Calculated properties

formula & symmetry & theory & interband ε2 (0.5 eV) & interband ε2 (0.75 eV) & interband ε2 (1 eV) & interband ε2 (1.25 eV) & interband ε2 (1.5 eV) & interband ε2 (2 eV) \\
\hline
Pd$_{3}$HgH & #221 & r²SCAN & 23 & 16 & 18 & 21 & 24 & 18 \\
CaCu2As2 & I4/mmm & r²SCAN & 9.7 & 14 & 21 & 29 & 24 & 8.2 \\